First-principles data

Within r2SCAN+rVV10, EuGe2-type barium disilicide is found to have a share of sunlight that a flat surface absorbs of 58 %, a plasmonic quality −ε1/ε2 at 1064 nm of 0.00, a reflectance at 1064 nm of 37 %, a transmittance of daylight through a film 10 nm thick of 34 % and a contrast of the reflectance between polarisations at 1064 nm of 10 points.
Within r²SCAN, TaVH4 in #141 is found to have a net moment of 0.00 μB/atom.
Within r²SCAN, TaAu2 in #71 is found to have a density of 18.57 g/cm³, an energy above competing phases of 44 meV/atom, a cohesive energy of 4.99 eV/atom and a states at Fermi level of 0.33 per eV per atom.
MgTiNi2Bi2 in #122 was studied in r2SCAN+rVV10, averaged at 300 K, where its mean hole mass equals 0.78 mₑ.